Relaxed structures from a DFT study of Be on Al's site next to Sc on Al's site in AlN (P63mc)

They can include metastable forms, forms that only their symmetry keeps from distorting, and reference structures, such as a clean host or a free molecule. Many lattices were held, and may come from another functional. Learned potentials proposed many of the starting structures, and made any amorphous part.

A supercell with the defect (78 Al, 1 Be, 80 N and 1 Sc atoms, net moment 1 μB), relaxed in HSE06:
160
Lattice="-12.4285 0 0 6.2142 -5.3817 9.9579 -1.5536 13.4542 0" pbc="T T T"
Al -10.885 4.489 0
Al -4.648 4.497 0.003
Al -1.55 4.471 0
Al -12.44 7.164 0.004
Al -6.207 7.164 0.002
Al -3.098 7.183 0
N -4.657 -0.897 1.9
N -1.556 -0.895 1.9
N -9.32 1.801 1.897
N -6.214 1.797 1.902
N -3.106 1.791 1.9
N 0 1.795 1.898
N -10.877 4.485 1.901
N -7.768 4.485 1.896
N -4.657 4.486 1.905
N -1.555 4.484 1.903
N -9.323 7.174 1.896
N -6.211 7.17 1.904
N -3.106 7.173 1.903
N -0.005 7.171 1.906
N -10.876 9.86 1.897
N -7.766 9.863 1.899
N -4.658 9.866 1.903
N -1.557 9.863 1.899
N -7.764 -0.898 2.01
N -10.871 -0.899 2.161
Al -7.767 0.911 2.515
Al -4.661 0.898 2.488
Al -1.553 0.898 2.49
Al -10.872 0.955 2.502
Al -9.32 3.597 2.487
Al -6.214 3.592 2.487
Al -3.107 3.584 2.487
Al -0.002 3.59 2.485
Al -10.876 6.279 2.487
Al -7.769 6.278 2.482
Al -4.656 6.279 2.494
Al -1.557 6.277 2.496
Al -9.319 8.964 2.484
Al -6.212 8.967 2.485
Al -3.108 8.962 2.49
Al -0.002 8.967 2.488
Al -10.832 11.62 2.54
Al -1.604 11.633 2.5
Al -7.75 11.654 2.51
Al -4.662 11.662 2.486
N -9.323 -1.805 4.427
N -6.203 -1.799 4.406
N -3.105 -1.79 4.387
N -0.005 -1.793 4.398
N -7.769 0.908 4.41
N -4.662 0.898 4.39
N -1.553 0.898 4.392
N 1.556 0.904 4.402
N -9.322 3.59 4.389
N -6.217 3.589 4.386
N -3.108 3.584 4.386
N 0.001 3.586 4.386
N -7.772 6.277 4.38
N -4.657 6.28 4.399
N -1.559 6.279 4.403
N 1.554 6.278 4.386
N -9.322 8.97 4.387
N -6.216 8.971 4.381
N -3.107 8.966 4.4
N 0.001 8.969 4.386
Al -7.759 -0.895 4.979
Al -4.657 -0.895 4.986
Al -1.56 -0.893 4.986
Al 1.552 -0.895 4.987
Al -9.317 1.803 4.994
Al -6.212 1.798 4.984
Al -3.109 1.793 4.98
Al -0.005 1.796 4.985
Al -7.768 4.487 4.977
Al -4.662 4.478 4.97
Al -1.554 4.477 4.973
Al 1.553 4.485 4.979
Al -9.322 7.174 4.974
Al -6.222 7.177 4.963
Al -3.11 7.174 5.003
Al 0.004 7.175 4.973
Al -7.766 9.862 4.984
Al -4.668 9.87 4.97
Al -1.548 9.863 4.978
Al 1.554 9.852 4.995
N -6.215 -3.592 6.883
N -3.122 -3.579 6.864
N 0.012 -3.578 6.868
N 3.108 -3.593 6.888
N -7.765 -0.9 6.882
N -4.663 -0.894 6.882
N -1.556 -0.897 6.885
N 1.556 -0.893 6.882
N -6.216 1.79 6.881
N -3.109 1.792 6.882
N 0.001 1.789 6.882
N 3.108 1.797 6.889
N -7.769 4.485 6.877
N -4.666 4.468 6.864
N -1.552 4.468 6.867
N 1.553 4.484 6.88
N -9.323 7.176 6.871
N -6.233 7.18 6.851
N -3.113 7.174 6.934
N 0.011 7.179 6.868
Al -4.708 6.257 7.444
Al -3.109 9.013 7.446
Al -6.213 -1.798 7.472
Al -3.114 -1.79 7.472
Al 0.004 -1.786 7.472
Al 3.109 -1.795 7.469
Al -7.767 0.893 7.471
Al -4.664 0.898 7.472
Al -1.555 0.899 7.473
Al 1.556 0.899 7.474
Al -6.221 3.581 7.47
Al -3.111 3.589 7.467
Al 0.004 3.582 7.471
Al 3.109 3.592 7.476
Al -7.776 6.279 7.466
Al -1.522 6.258 7.451
Al 1.56 6.279 7.471
Al -6.215 8.964 7.468
Al 0 8.968 7.471
Al 3.109 8.966 7.473
N -1.553 -4.322 9.318
N -4.877 6.232 9.32
N -1.434 6.209 9.326
N -4.657 -4.567 9.375
N 1.551 -4.484 9.373
N 4.659 -4.483 9.37
N -6.209 -1.814 9.374
N -3.128 -1.779 9.369
N 0.014 -1.76 9.37
N 3.108 -1.797 9.371
N -4.668 0.901 9.372
N -1.558 0.904 9.372
N 1.565 0.903 9.372
N 4.658 0.883 9.372
N -6.238 3.557 9.368
N -3.122 3.608 9.371
N 0.019 3.565 9.371
N 3.121 3.598 9.373
N -7.734 6.314 9.368
N 1.591 6.28 9.37
Be -6.268 7.157 9.515
Al -6.195 -3.629 9.949
Al -3.141 -3.58 9.946
Al -4.719 4.483 9.946
Al 4.677 4.52 9.947
Sc -3.163 7.174 9.887
Al 3.111 -3.59 9.957
Al 0.011 -3.547 9.957
Al -1.561 -0.896 9.952
Al -3.116 1.803 9.954
Al -1.53 4.458 9.953
Al 1.565 4.485 9.956
Al 0.038 7.167 9.954
Al 3.145 7.181 9.953
